DFT results

Compound  Space group  Case  Theory  Result  observed
triclinic Sr7CaCr8O32  P1, triclinic  (111) facet, no spin  r²SCAN  surface energy 0.36 J/m²  -
hcp Y  P63/mmc  no spin  r2SCAN+rVV10  density 4.47 g/cm³; cohesive energy 4.30 eV/atom; states at Fermi level 1.786 per eV per atom  Y (P63/mmc): density 4.47 g/cm³, cohesive energy 4.4 eV per atom (heat of sublimation)
Ba2V2O5  P4/mmm  -  r²SCAN  shear modulus 65 GPa; Young's modulus 167 GPa  -
monoclinic NbB3  C2/c, monoclinic  -  GGA-PBEsol  density 6.10 g/cm³; energy above competing phases 66 meV/atom; states at Fermi level 0.22 per eV per atom  -
orthorhombic TiVO4  C2221, orthorhombic  (101) facet  r²SCAN  ionization potential 4.83 eV  -
Fe3Co  P4/mmm  (100) surface  RPBE  adsorption energy of O by RPBE -0.65 eV; adsorption energy of C by RPBE 1.46 eV; adsorption energy of C less that of O by RPBE 2.11 eV  -
Ge5F12  P21/c  -  r²SCAN  formation energy -2.32 eV per atom  -
MgZnS2  I-42d  -  HSE  computed band gap 3.94 eV  -
trigonal Mg2Ga2Te2S3  P-3m1, trigonal  -  r2SCAN+rVV10  net magnetic moment 0.00 μB per atom  -
hexagonal CeCuAl  P-62m, hexagonal  -  r²SCAN  spin polarisation of the current, negative for the minority spin -44 %; lowest plasma frequency of any direction 1.62 eV; highest plasma frequency of any direction 2.89 eV; resistivity times mean free path 26.9 10⁻¹⁶ Ω m²; resistivity times mean free path, along the best axis 15.5 10⁻¹⁶ Ω m²; resistivity times mean free path, along the worst axis 42.2 10⁻¹⁶ Ω m²  -
trigonal Ba17SrCa9O27  P3m1, trigonal  -  PBE0  volume 18.4 Å³ per atom  -
monoclinic Sr2CaWO6  -  -  HSE  net magnetic moment 0.00 μB per atom  -